DFT results

crystal	case	theory	remark	minimum segregation energy over all sites, relative to a substitutional site in bulk Ru (negative if bound) [eV]
P atom at the [11̄00]-axis symmetric tilt grain boundary on the (112̄1) plane of hcp Ru	one solute atom per 0.84 nm²	r²SCAN	this method missed its lab check	-1.17